Simulation summary

Task: estimate the DFT-r2SCAN result for SrSc12S19 in P63/mmc.
Answer: formation energy per atom -2.11 eV per atom

Q: What does DFT-r2SCAN give for Ga5Ge3 in Cmcm?
A: The atomic volume is 20.1 Å³ per atom.

Q: What does r2SCAN+rVV10 give for Hf3Sr2S8 in C2/m?
A: The net magnetization is 0.00 μB/atom.

Q: What does r2SCAN+rVV10 give for Bi3InZn3 in P3m1?
A: The atomic volume is 29.9 Å³ per atom.

Q: What does r2SCAN+rVV10 give for H2Si6CO11 in Cm?
A: The atomic volume is 16.6 Å³ per atom.

Q: What does r2SCAN+rVV10 give for Al3BiTe6 in P-1?
A: The volumetric mass density is 5.16 g/cm³, the signed distance to the hull of all other phases (positive above) is 112 meV per atom and the atomization energy per atom is 3.23 eV per atom.

Q: What does r2SCAN+rVV10 give for CrInZn2S5 in Cm?
A: The volumetric mass density is 4.28 g/cm³, the signed distance to the hull of all other phases (positive above) is 64 meV per atom and the atomization energy per atom is 3.69 eV per atom.

Task: estimate the DFT-r2SCAN result for Al2Ni4MnMg in I4/mmm.
Answer: atomic volume 12.2 Å³ per atom